First-principles data

compound	symmetry	case	functional	r_min(Ag–S), charge state q = +1 [angstrom]	displacement of Ag from the lattice site in charge state +1 [angstrom]	r_min(Ag–S), charge state q = 0 [angstrom]	displacement of Ag from the lattice site in charge state 0 [angstrom]	r_min(Ag–S), charge state q = -1 [angstrom]	displacement of Ag from the lattice site in charge state -1 [angstrom]
1T-HfS2	P-3m1	Ag on Hf's site	DD-RSH-CAM	2.47	0.01	2.46	0.00	2.43	0.00